{"compound": "gaseous WOF", "method": "PBE0-D3(BJ)", "energy of the broken-symmetry doublet relative to the quartet [kJ/mol]": 52.1}
{"compound": "gaseous RuHF2", "method": "PBE0-D3(BJ)", "energy of the broken-symmetry doublet relative to the quartet [kJ/mol]": 62.0}
{"compound": "gaseous Co(mmp)2", "system": "mmp: 1-methoxy-2-methyl-2-propoxo", "method": "PBE0-D3(BJ)", "remark": "a ground state's spin is unsure", "energy of the broken-symmetry doublet relative to the quartet [kJ/mol]": 26.4}
{"compound": "gaseous CoCl2(AsH3)", "method": "PBE0-D3(BJ)", "energy of the broken-symmetry doublet relative to the quartet [kJ/mol]": 69.0}
{"compound": "gaseous TiF", "method": "ωB97M-V//PBE0-D3(BJ)", "energy of the broken-symmetry doublet relative to the quartet [kJ/mol]": 25.1}
{"compound": "gaseous VCp2", "method": "ωB97M(2)//PBE0-D3(BJ)", "energy of the broken-symmetry doublet relative to the quartet [kJ/mol]": 70.8}
{"compound": "gaseous Mo(thd)3", "system": "thd: 2,2,6,6-tetramethyl-3,5-heptanedionato", "method": "ωB97M-V//PBE0-D3(BJ)", "energy of the broken-symmetry doublet relative to the quartet [kJ/mol]": 75.6}
{"compound": "gaseous CoCl2(NMe3)", "method": "ωB97M-V//PBE0-D3(BJ)", "energy of the broken-symmetry doublet relative to the quartet [kJ/mol]": 81.9}
{"compound": "gaseous RuHF4", "method": "PBE0-D3(BJ)", "energy of the broken-symmetry doublet relative to the quartet [kJ/mol]": 51.8}
{"compound": "gaseous RuHCl2", "method": "ωB97M-V//PBE0-D3(BJ)", "energy of the broken-symmetry doublet relative to the quartet [kJ/mol]": 57.8}